DFT results

At the transition-state theory on ωB97M-V//r²SCAN+rVV10 with a CCSD(T) cluster correction level, the reaction Si-H* + GaMe3 → Si-GaMe2* + CH4 (ligand exchange on a hydrogen-ended surface) on Si(100) (2×1) surface with two H per dimer, one on each dimer atom (1.18 nm² surface cell) (remark: not checked against measurements) shows a log10 of the rate constant of crossing the barrier in s⁻¹ (from the adsorbed state, 300 °C) of 1.0 and a log10 of the rate constant of crossing the barrier in s⁻¹ (from the adsorbed state, 400 °C) of 2.7.
According to transition-state theory on RPBE//r²SCAN+rVV10, the reaction BH2* → BH* + H* (decomposition of an adsorbed fragment; the group's H moves to a surface Si atom that is three or more bonds from its site, and its B atom bonds to a surface Si atom that is two bonds from its site) at the two atoms of one dimer (Si-BH2 and Si-H) on otherwise clean Si(001)-(2×1) with one subsurface P atom directly below the reaction site (2.36 nm² surface cell) (remark: r2SCAN+rVV10 missed its lab check on barriers; its electronic state is in doubt; the surface rearranged as it relaxed) has a log10 of the rate constant of crossing the barrier in s⁻¹ (400 °C) of 4.3, a log10 of the rate constant of crossing the barrier in s⁻¹ (600 °C) of 6.3, a log10 of the rate constant of crossing the barrier in s⁻¹ (800 °C) of 7.6 and a log10 of the rate constant of crossing the barrier in s⁻¹ (1000 °C) of 8.4.
According to transition-state theory on rev-vdW-DF2//r²SCAN+rVV10, the reaction O-SiMe2(NMe2)* + H2O → O-SiMe(NMe2)(OH)* + CH4 (co-reactant's ligand exchange; following O-H* + SiMe2(NMe2)2 → O-SiMe2(NMe2)* + HNMe2; the grafted Si is bonded to one O of the surface) on α-cristobalite SiO2(101) with 4.9 single Si-OH groups per nm² (1.63 nm² surface cell) (remark: r2SCAN+rVV10 missed its lab check on barriers; a higher saddle may lie on the way) has a log10 of the rate constant of crossing the barrier in s⁻¹ (from the adsorbed state, 300 °C) of -6.7 and a log10 of the rate constant of crossing the barrier in s⁻¹ (from the adsorbed state, 400 °C) of -3.8.
According to transition-state theory on HSE06-D3(BJ)//r²SCAN+rVV10, the reaction Ge2H6(g) → GeH3* + GeH3* (dissociative adsorption; GeH3 goes to the Ge atom and GeH3 to the Si atom) at two neighbouring rebonded atoms at a step's foot (bare Si and bare Ge) on 2×1-reconstructed Si(001) with rebonded SB steps, otherwise H-terminated (4.73 nm² surface cell) (remark: r2SCAN+rVV10 missed its lab check on barriers) has a log10 of the rate constant of crossing the barrier in s⁻¹ (from the adsorbed state, 800 °C) of 9.9 and a log10 of the rate constant of crossing the barrier in s⁻¹ (from the adsorbed state, 1000 °C) of 10.3.